First-principles data

PET-OMAD-S (machine-learned potential) gives Mg4Te7O (space group R3) (remark: doubtful: the cell and its end members may not have kept one structure) an energy of mixing from MgO2 and MgTe2 in the Pa-3 structure of 40.29 meV/atom.